DFT results

Mn2Sn (P63/mmc) by DFT-r2SCAN → unscreened Drude ħω_p 3.04 eV, energy of the lowest-lying plasmon 15.45 eV, −ε_1/ε_2 at 633 nm 0.16, solar-weighted absorptance of an optically thick sample 44 %, visible light transmittance of a 10 nm film 27 %, average interband ε₂ between 800 and 2500 nm 37
CaAg2Al2 (I4/mmm) by DFT-r2SCAN → maximum ρλ over the transport axes 14.1 ×10⁻¹⁶ Ω m²